First-principles data

Crystal, Space group, Functional, Remark, Bulk modulus [GPa], experiment
CoZn, P6/mmm, PET-OMat-S (machine-learned potential), -, 107, -
K5Cl3Br2, "C2/m, #12", PBE, -, 15, -
Mg6SeS5, P31m, PET-MAD-S 1.6 (machine-learned potential), -, 56, -
TiNbC, "P3m1, #156", SevenNet-l3i5 (machine-learned potential), doubtful: the cell is unstable against strain in DFT, 131, -
Zn2CdGa2GeO8, "Cm, #8", SevenNet-0 (machine-learned potential), -, 148, -
FeRhSi, "P-62m, #189", SevenNet-l3i5 (machine-learned potential), -, 163, -
InNbSe2Te2, "P2/m, #10", LDA, -, 48, -
olivine LiFeAsO4, "Pnma, #62", CHGNet 0.3.0 (machine-learned potential), not the ground state, 59, -
CsPbICl2, "P4/mmm, #123", PET-OMAD-S (machine-learned potential), -, 20, -
PtCu5, C2/m, MEAM (force field), -, 155, -
W2MoSi6, "Fmmm, #69", MACE-MPA-0 (machine-learned potential), -, 288, -
SnF2, "Fm-3m, #225", PET-MAD-S 1.6 (machine-learned potential), -, 82, "SnF2 (monoclinic, C2/c): bulk modulus 17.19 GPa (single crystal, 293 K, adiabatic, Hill average of single-crystal constants, ultrasonic pulse)"